{"compound": "CsBr₂Cl", "space_group": "Pmn2₁", "method": "r2SCAN+rVV10", "volume [Å³/atom]": 36.0}
{"compound": "Y₃Ag₂Al₇", "space_group": "R3̄m", "method": "DFT-PBEsol", "twice the first moment of the Eliashberg function α²F(ω) [meV²]": 130, "logarithmically averaged phonon energy ħω_log [meV]": 18.9}
{"compound": "LaSnI₅", "space_group": "Cmcm", "method": "r2SCAN+rVV10", "electron band mass [m_0]": 0.33}
{"compound": "HgCdAsBr", "space_group": "Pmma", "method": "r2SCAN+rVV10, averaged at 300 K", "direction-averaged hole mass [m_0]": 0.51}
{"compound": "Lu2PdZn", "space_group": "Fm-3m", "method": "DFT-r2SCAN", "heat of formation [eV atom⁻¹]": -0.65}
{"compound": "BeBrCl", "space_group": "Cmmm", "method": "DFT-HSE06", "calculated direct band gap [eV]": 6.78}
{"compound": "Sr₂ClF₃", "space_group": "P3̄m1", "method": "DFT-r2SCAN", "static dielectric constant ε_0": 9.7}
{"compound": "Ba₂Zn₃As₂O₂", "space_group": "I4/mmm", "method": "r2SCAN with independent particles and r2SCAN's gap", "independent-particle electronic dielectric constant": 9.05, "polarization-dependent absorption edge shift [eV]": 0.51}
{"compound": "Sr3Sn2N2", "space_group": "P21/m", "method": "DFT-r2SCAN", "net magnetization [μB/atom]": 0.00}
{"compound": "Ba₄MgRh₆Sb₆", "space_group": "Im3̄m", "method": "a learned potential, quasi-harmonic to first order, on a structure that the potential relaxed and DFT didn't", "α_L (directional avg., 300 K, ML potential) [ppm/°C]": 12.3, "linear thermal expansivity α averaged over 300–1000 K with a machine-learned force field [ppm/°C]": 12.6, "thermodynamic Grüneisen parameter at 300 K computed with a machine-learned interatomic potential": 1.62, "MLIP-predicted isochoric thermal pressure coefficient at 300 K [MPa/K]": 2.73, "a-axis CTE at 300 K (MLIP) [ppm/°C]": 12.3, "coefficient of thermal expansion in the b direction at 300 K calculated with a machine learning interatomic potential [ppm/°C]": 12.3}
{"compound": "GeS₂", "space_group": "P4₂/nmc", "method": "DFT-r2SCAN", "calculated band gap [eV]": 1.52, "lab value": "GeS2 (amorphous): optical gap 3.2 eV (298 K, approximate)"}
{"compound": "LiZrCu4", "space_group": "F-43m", "method": "DFT-r2SCAN", "volume [Å³/atom]": 13.8}